| Compound | System | Theory | Remark | Infrared intensity (per cell, field normal to the surface) [km/mol] |
|---|---|---|---|---|
| amorphous SiO2 surface model (OH coverage = 4.1 nm⁻²) | band of the O-H stretch of OH bonded to Si (2 modes per cell) at the reacting site before the step O-H* + SiH3(NiPr2) → O-SiH3* + HNiPr2, in-plane cell area of 1.5 nm² | GGA-PBEsol | not checked against measurements; one small patch, and a learned potential made the glass | 120 |
| otherwise H-covered Si(001)-2×1 | band of the rock of CH3 bonded to Si (mixed with the wag of SiH2 bonded to C and Ge; the higher in wavenumber of 2 such; 2 modes per cell) at the reacting site after the step SiH3CH3(g) → SiH2CH3* + H* (at the two atoms of one dimer (bare Ge and bare Ge)), 2.4 nm² cell | r2SCAN+rVV10 | not checked against measurements; this method's intensities are noisy on Si and Ge, and weak ones by twofold or more; the product may have lower forms | 100 |
| β-phase Si3N4 (0001) surface with areal densities of 6.0 NH2/nm² and 6.0 NH/nm² | band of the Si-N stretch of NH2 bonded to Si (mixed with the motion of the slab's own bonds; one mode per cell) at the reacting site before the step N-H* + SiMe3Cl → N-SiMe2Cl* + CH4, in-plane cell area of 1.5 nm² | r2SCAN+rVV10 | not checked against measurements | 23 |
| hydroxylated m-HfO2(-111) surface (OH coverage: 2.3 nm⁻² terminal, 2.3 nm⁻² bridging) | band of the torsion of OH bonded to Hf (the lower in wavenumber of 2 such; one mode per cell) at the reacting site after the step O-H* + HfI4 → O-HfI3* + HI, in-plane cell area of 1.3 nm² | rev-vdW-DF2 | not checked against measurements; the product may have lower forms; less sure, as it couples to atoms that were held | 3.6 |
| otherwise hydrogen-saturated 2×1 germanium (001) surface | band of the rock of GeH3 bonded to Ge (2 modes per cell) at the reacting site before the step GeH3* → GeH* + H2(g) (at the two atoms of one dimer (Ge-GeH3 and Ge-H)), in-plane cell area of 2.6 nm² | rev-vdW-DF2 | not checked against measurements | 0.8 |